Formula & Space group & System & Functional & Remark & Result \\
\hline
unsupported (112) nanosheet comprising 8 cationic layers of t-HfO₂ (P42/nmc) & - & indexed on a 3.6 × 3.6 × 5.2 Å cell, at +3% biaxial strain, bare & r2SCAN+rVV10 & not checked against measurements; the film left that phase as it relaxed, and what it became depends on the search & half the slab's total excess 2D stress along the 5.19 Å lattice vector (tensile positive) -10.48 N/m; surface excess stress per side of the slab, at right angles to the 5.19 Å cell axis (negative if compressive) 0.78 N/m; abs. excess shear stress (per face, along the 5.19 Å cell axis) 0.01 N/m \\
Cu & Fm3̄m, No. 225 & unsupported (100) film with a thickness of 1.07 nm, made, 6 atomic layers, with 7.8 O atoms/nm² adsorbed in an ordered layer on the top face, 300 K, current along [011] & RPBE on rescaled r2SCAN geometries & not checked against measurements & width-normalised Sharvin conductance G_Sh/W 11.7 G₀/nm; Sharvin conductance per unit cross section G_Sh/A 0.823 ×10¹⁵ S/m²; ballistic conductance per unit area normalised by its bulk value 0.736; fraction of bulk conductivity at the same constant scattering time 0.579; ballistic conductance relative to the clean film along the same crystal direction 0.750 \\
surface step Rh(CH₂CHCH₂)(CO)₂* + O* → Rh(CO)₂* + CH₂CH(CH₂)O* on the (211) face of rhodium & - & - & rev-vdW-DF2 & this method missed its lab check; a lower path, on which other bonds change too, may exist & energy barrier measured from the isolated adsorbed reactants 2.39 eV \\
oxygen interstitial defect in a-In-Ga-O, In/Ga = 1/2 & - & at a site where it rests at charge 0 as a peroxide ion, with O bonded to Ga at 1.97 Å, Ga at 1.99 Å, and O bonded to Ga at 2.13 Å, In at 2.23 Å & r2SCAN meta-GGA & a learned potential made the glass; not checked against measurements, and a related check on crystals missed; one site in one model & (0/2-) CTL above the VBM 1.00 eV \\
F on O's site in amorphous In-Ga oxide (In:Ga = 3:1) & - & charge +1, as a fluoride ion, with F bonded to Ga at 2.08 Å, In at 2.21 Å, In at 2.22 Å, In at 2.45 Å & r2SCAN meta-GGA & a learned potential made the glass & harmonic frequency of the defect's highest localized mode with the host clamped 403 cm⁻¹; Bader charge of that F -0.80 e \\
a-Al₂O₃ with a surface OH coverage of 7.2 per nm² & - & reaction C3H9OSi* + H* → C3H10OSi at a full inhibitor layer of chlorotrimethylsilane (bound by SiMe3Cl + H* → SiC3H9* + HCl; 2.7 per nm²), 1.11 nm² cell & transition-state theory on r2SCAN+rVV10 & this method missed its lab check on layers' densities and losses; one patch of a glass that a learned potential made; the slab has a lower form & Arrhenius activation energy for the forward reaction (250 °C) 0.37 eV; log10 of the forward pre-exponential factor (in s⁻¹) at 250 °C 12.8; log10 of the forward rate coefficient in s⁻¹ at 250 °C 9.3; log10(k_rev/s⁻¹) at 250 °C 12.2; Arrhenius activation energy of the gaseous product's desorption step, 250 °C 0.94 eV; log10 of the pre-exponential factor for product desorption in s⁻¹ at 250 °C 18.6 \\
clean bixbyite Y₂O₃(111) & - & reaction Y* + SiF4(g) → [1 Si in Y's place, with 1 F adsorbed]* + YF3(g) at a top Y atom (originally bonded to 5 O), 1.94 nm² cell & HSE06-D3(BJ)//r2SCAN+rVV10 & not checked against measurements & reaction energy for the conversion step 0.61 eV \\
reaction Ti(N(CH3)2)2Cp(NH)* + H* → Ti(N(CH3)2)Cp(NH)* + HN(CH3)2* on N/Ti-terminated TiN(100) & - & - & RPBE//rev-vdW-DF2 & - & energy barrier measured from the isolated adsorbed reactants 0.99 eV \\
gas-phase electron-impact dissociative ionization YCl₃(PH₃) + e⁻ → PH₃⁺ + YCl₃ + 2e⁻ & - & - & CCSD(T)//ωB97X-D3(BJ) & not checked against measurements & 0 K thermochemical threshold energy 10.67 eV \\
decomposition of CH₂NH₂* to CH₂* + NH₂* on the Si-terminated (101̄1) facet of hexagonal-phase MoSi₂ & - & - & rev-vdW-DF2 & this method missed its lab check; the surface itself rearranges & activation energy from the adsorbed reactant 1.20 eV \\
Si(100)-(2×1), with one Cl on each dimer atom & - & C atom (bonded to H, C and N; one of 2 alike) of intact adsorbed imidazole, coverage 0.85 per nm² & HSE06 ΔSCF on r2SCAN+rVV10 geometries & a bond of the surface opens; less sure, as electrons probably drifted into a level that the hole pulls down & C 1s core-level binding energy (CLBE, from the surface's pre-adsorption vacuum level, aligned to one measured peak) 291.89 eV \\
methylated amorphous SiO₂ as a model for SiOCH, with 2.8 Si–CH₃ nm⁻² and 1.4 OH nm⁻² & - & reaction CF3COOH → O2CCF3* + H* (opening one of the surface's Si-O bonds), 1.45 nm² cell & rev-vdW-DF2//r2SCAN+rVV10 & not checked against measurements; one patch of a glass that a learned potential made; the slab may have a lower form & reaction energy with the products still adsorbed, referenced to the separated reactants 0.17 eV \\
the gas-phase dissociative electron attachment e⁻ + TaCl4(OSiMe3) → TaCl3(OSiMe3) + Cl⁻ & - & - & PBE0-D3(BJ)//ωB97X-D3(BJ) & not checked against measurements & 0 K thermochemical threshold energy 0.48 eV \\
Si–Ge bond cleavage in Si(GeH₃)₂(OH)-GeH₃ (a cluster model of SiGe) by OH⁻ in aqueous solution & - & 3 further explicit waters, etchant at 1 mol/L, associative path & LC-ωPBE-D3(BJ)/SMD//B3LYP-D4 & this method missed its lab check & Gibbs free energy of the reactant complex relative to the separated reactants at 25 °C -12.1 kJ/mol; Gibbs free energy change at 25 °C from the separated reactants to transition state 1 (Si-O bond-forming step) 52.3 kJ/mol; G(first intermediate, adduct) − G(separated reactants) at 25 °C 26.7 kJ/mol; relative free energy of TS2 at 25 °C (Si-Ge cleavage, separated reactants taken as zero) 38.7 kJ/mol; Gibbs free energy of the second intermediate (bond cleaved, new group on the central atom) relative to the separated reactants at 25 °C 3.5 kJ/mol; ΔG(separated reactants → H-transfer TS3) at 25 °C 8.5 kJ/mol \\
bare TiC(100) & - & reaction MoF6 → MoF4* + F* + F* (in which further bonds part too), 1.21 nm² cell & rev-vdW-DF2//r2SCAN+rVV10 & not checked against measurements; other bonds change too & reaction energy with the products still adsorbed and the surface annealed, referenced to the separated reactants -3.37 eV \\
gas-phase dissociation CH2C≡CH → C2H + CH2 & - & parent molecule: propargyl radical & r2SCAN-D4//ωB97X-D3(BJ) & not checked against measurements & energy required to break the bond at T = 0 K 6.26 eV \\